First-principles data

With GGA-PBE, we obtain for N2 Ti1 Zr1 in P4/mmm, no. 123 (remark: doubtful: it includes the strain energy of another functional's geometry) an E_form of -1.7 eV atom⁻¹.
With GGA-PBEsol, we obtain for Y2Sc3Al2InN8 in Pmm2 (remark: doubtful: it includes the strain energy of another functional's geometry) an E_form of -1.4 eV atom⁻¹.
Calculations on Al4 As2 P1 Sb1 in Cm, no. 8 with MACE-MPA-0 (machine-learned potential) yield an E_form of -0.4 eV atom⁻¹.
Calculations on Sb2O3 in Pccn with GGA-PBEsol yield an E_form of -1.3 eV atom⁻¹. When Sb2O3 (Pccn) is measured, the formation enthalpy is -1.4481 eV/atom (orthorhombic, 298 K).
With GGA-PBE, we obtain for Al1 As2 Ga3 P1 Sb1 in Cm, no. 8 an E_form of -0.3 eV atom⁻¹.
Calculations on Co1 Si1 Ti1 in Pnma, no. 62 with GGA-PBE yield an E_form of -0.8 eV atom⁻¹.
Calculations on Mo1 O8 Pb2 W1 in I-4, no. 82 with GGA-PBEsol yield an E_form of -1.9 eV atom⁻¹.
With GGA-PBEsol, we obtain for Cu1 Mn4 in R-3m, no. 166 an E_form of 0.1 eV atom⁻¹.
Calculations on Au4PbSiP4 in Amm2 with GGA-PBEsol yield an E_form of 0.0 eV atom⁻¹.
With GGA-PBE, we obtain for As2 Ga5 P3 in I-4m2, no. 119 an E_form of -0.4 eV atom⁻¹.
Calculations on Mg1 Pb4 Se6 Sn1 in P2/m, no. 10 with DFT-LDA yield an E_form of -0.7 eV atom⁻¹.
Calculations on Nb1 P2 Ta1 in Imm2, no. 44 with SCAN (remark: doubtful: it includes the strain energy of another functional's geometry) yield an E_form of -1.0 eV atom⁻¹.
With DFT-LDA, we obtain for Ba1 Hf4 O12 Pb1 Sr2 in I4/mmm, no. 139 (remark: doubtful: it includes the strain energy of another functional's geometry) an E_form of -3.5 eV atom⁻¹.
Calculations on a sheet of Hf2ZrS5Te in Cm (1 layer) with DFT-LDA (remark: doubtful: it includes the strain energy of another functional's geometry) yield an E_form of -1.6 eV atom⁻¹.
Calculations on β-GaS with optB88-vdW (remark: doubtful: it includes the strain energy of another functional's geometry) yield an E_form of -0.8 eV atom⁻¹. When it is measured, the formation enthalpy is -194.1 kJ/mol, or -1.006 eV/atom (298 K).
With r²SCAN, we obtain for Ca1 S3 Zr1 in R32, no. 155 (remark: doubtful: it includes the strain energy of another functional's geometry) an E_form of -2.0 eV atom⁻¹.